Simulation summary

With rev-vdW-DF2, we obtain for the band of the Si-O stretch of OH bonded to Ga and Si (one mode per cell) at the reacting site after the step O-H* + GaMe3 → O-GaMe2* + CH4 on alpha-cristobalite SiO2 (101) surface carrying 4.9 × 10¹⁴ single silanols/cm² (1.6 nm² cell) (remark: not checked against measurements; the product may have lower forms) an infrared intensity (per cell, field normal to the surface) of 45 km/mol.